{"compound": "(2×2) phase of fcc-site O on Ir(111) at 1/4 ML coverage", "system": "surface O atom (bonded to Ir, and to C of the adsorbate; 0.9 Å above the adsorbate-free surface's top heavy atom) beside reacted hexafluorobutadiene (split into F (on Ir) and C4F5 (on Ir and O)), coverage 0.98 per nm²", "method": "r2SCAN+rVV10", "remark": "other products may be lower", "interatomic distance between bonded O and Ir atoms [angstrom]": 2.14, "bond length between surface O and adsorbate C [angstrom]": 1.22}